First-principles data

Compound, Space group, Theory, Lowest optical phonon at the zone centre (negative if imaginary) [cm⁻¹]
CuCo₃N, "Pm-3m, no. 221", PET-OMat-S (machine-learned potential), 141.2